Calculated properties

compound, space group, case, method, remark, result
a-Al2O3 with a surface OH coverage of 7.2 per nm², -, "reaction O-H* + Ru(tmm)(CO)3 → O-Ru(CO)3(tmm·H)* (Ru(tmm)(CO)3 = tricarbonyl(trimethylenemethane)ruthenium) at a full inhibitor layer of aniline (bound by aniline + OH* → C6H6N* + H2O; 4.5 per nm²), less one molecule per cell,, surface cell area 1.11 nm²", r2SCAN+rVV10, "not checked against measurements; a surface atom is drawn up, over an unknown barrier; from a constrained structure, not a true saddle; one patch of a glass that a learned potential made; the slab has a lower form", "ETS − E(separated reactants) 3.26 eV; transition-state energy relative to the adsorbed state 3.78 eV; transition-state energy difference between the inhibited and uninhibited surfaces (inhibited − uninhibited, each at its best site) 2.79 eV"
homogeneous gas-phase protolytic reaction between WF6 and H2O2 producing W(OOH)F5 and HF, -, -, ωB97X-D3(BJ), -, activation entropy ΔS‡ at 298 K and 1 bar for the singlet pathway from isolated reactants -156.0 J/(mol K); ZPE correction to the singlet barrier height measured from the isolated reactants 1.2 kJ/mol
single Pt atom on suspended single-layer 1T-HfS2 with one V_S in the top face, -, adatom site after deposition from below, r2SCAN+rVV10, this method missed its lab check, out-of-plane position relative to the sheet centre plane -1.16 Å
gas-phase dissociative electron attachment e⁻ + Hf(iPr)(OMe)3 → Hf(iPr)(OMe)2⁻ + OCH3, -, -, r2SCAN-D4//ωB97X-D3(BJ), not checked against measurements, thermochemical threshold Eth(0 K) 4.91 eV
CHCHCHCHCH/Cu(111) adsorption system, -, -, r2SCAN+rVV10//rev-vdW-DF2, the same calculation in rev-vdW-DF2 missed its lab check, formation energy relative to CH4(g) and H2(g) 6.88 eV
amorphous In2O3, -, "In atom (bonded to 6 O at 2.11 to 2.31 Å) (the highest in coupling of 3 such), defect-free, quenched sample 3", HSE06 on r2SCAN geometries, "such values missed their lab check, which had only other elements; a learned potential made the glass", quadrupole coupling constant C_Q of ¹¹⁵In 213 MHz
amorphous indium gallium zinc oxide with an atomic ratio of In:Ga:Zn = 2:3:1, -, "O atom (bonded to 1 In, 1 Ga and 1 Zn at 1.80 to 2.32 Å), quenched sample no. 1, free of defects", LAK on r2SCAN geometries, such values missed their lab check; a learned potential made the glass, ¹⁷O C_Q -4.49 MHz
Al in place of one Ta atom 4.6 Å below the Ta(110) surface, -, -, BEEF-vdW on rescaled rev-vdW-DF2 geometries, the same calculation in rev-vdW-DF2 missed its lab check on pure metals, "E_sub (Al replacing Ta, solid Al and Ta as references) -0.33 eV"
CH3 adsorbed on Mo(110) with an Br precoverage of 6.2 nm⁻², -, supercell area of 1.12 nm², RPBE//rev-vdW-DF2, the same calculation in rev-vdW-DF2 missed its lab check on clean surfaces, E_ads (negative if bound) -1.57 eV; change in adsorption energy relative to the clean surface (positive = weaker binding) 0.48 eV
formation of adsorbed cyclopentadiene and H* from cyclo[CH2CH2CHCHCH]* on W(110), -, -, r2SCAN+rVV10//rev-vdW-DF2, the same calculation in rev-vdW-DF2 missed its lab check, activation energy from the adsorbed reactant 0.16 eV
monoclinic ZrO2, P21/c, "Al on Zr's site, charge -1", r²SCAN, -, d(Al–O) for the 7th nearest O atom 2.83 Å; bond-stretching force constant k between Al and its 7th closest O atom -1.6 eV/Å²
beta-Ga2O3 (101) twin GB, -, -, r²SCAN, -, shortest Ga–Ga interatomic distance 3.04 Å; closest Ga-O distance 1.81 Å; shortest O–O interatomic distance 2.56 Å